Computed values

formula & system & functional & remark & result \\
\hline
clean (10-10)-oriented AlN surface & reaction N2H4(g) → NH2* + NH2* (dissociative adsorption; NH2 goes to the Al atom and NH2 to the N atom) at two top atoms that face each other across a trough (bare Al and bare N), 1.23 nm² cell & r2SCAN+rVV10 & charges from the smooth valence density & total atomic charge from Bader analysis of the atoms that came from the gas, at the TS -0.41 e; total Bader charge of the atoms that came from the gas, with the products adsorbed -0.87 e \\
fluorinated monoclinic ZrO2(-111), with 18.0 F per nm² & etch step HF(g) → F (on 1 Zr) + H (on 1 O), with the surface's Zr-F and Zr-F formed, and O-Zr and Zr-F parted (HF splitting its H-F bond, starting over Zr and O), 1.33 nm² cell & r2SCAN+rVV10 & the surface is metastable, as it has a lower form; charges from the smooth valence density & total Bader charge of the gas-derived atoms in the adsorbed product state 0.06 e \\
monolayer MoS2, with one top S in 16 missing & etch step COF2(g) → COF (near the surface, with no covalent bond to it) + F (on 3 Mo) (COF2 breaking its C-F bond), 1.40 nm² cell & r2SCAN+rVV10 & charges from the smooth valence density & q_Bader(TS) summed over the atoms from the gas -0.43 e; total Bader charge of the gas-derived atoms in the adsorbed product state -1.03 e \\
β-Si3N4(0001) at 6.0 Si-H/nm² plus 6.0 NH/nm² & etch step (*N)2(*NH)SiH + HF(g) → (*N)2SiHF···*NH2 (HF adding across the Si-N back bond (to *NH)), 1.50 nm² cell & r2SCAN+rVV10 & charges from the smooth valence density & q_Bader(TS) summed over the atoms from the gas -0.24 e; total Bader charge of the gas-derived atoms in the adsorbed product state -0.40 e \\